Calculated properties

At the TM level, CaMgVI6 (space group P312) shows a maximum local spin moment of 2.590 μ_B.
At the SCAN+rVV10 level, Cu₂CoSiSe₄ (space group I-42m) shows a maximum local spin moment of 2.256 μ_B.
At the HISS level, Cu₂CoCrO₄ (space group C2/m) (biaxially strained by +1.2% in the (001) plane) shows a maximum local spin moment of 2.606 μ_B, a strain energy Es of 3.024 meV per atom and an average in-plane stress (σxx + σyy)/2 (tensile > 0) of 3.917 GPa.
At the DFT (PBEsol) level, Ti3WAu2 (space group P4/mmm) (remark: doubtful) shows a maximum local spin moment of 0.627 μ_B.
According to hybrid DFT (HSE06), CsGdS₂ (space group P6₃/mmc) has a maximum local spin moment of 6.992 μ_B.
According to PBEsol+U, CsNdS₂ (space group R-3m) has a maximum local spin moment of 2.964 μ_B.
At the DFT (r2SCAN) level, TaFe2Al (space group Fm-3m) (on the lattice of VFe2Al) shows a maximum local spin moment of 0.000 μ_B.
At the hybrid DFT (HSE06) level, CrFe₂I₆ (space group C2/m) shows a maximum local spin moment of 3.818 μ_B.
According to hybrid DFT (HSE06), NaMgCuF₆ (space group P312) has a maximum local spin moment of 1.304 μ_B.
According to rMS-RPBEl, NiV₂O₆ (space group C2/m) has a maximum local spin moment of 1.574 μ_B.
At the vdW-DF-C09 level, Na₄IrO₄ (space group C2/m) shows a maximum local spin moment of 1.572 μ_B.
At the hybrid DFT (HSE06) level, MgFeF₆ (space group R-3) shows a maximum local spin moment of 3.579 μ_B.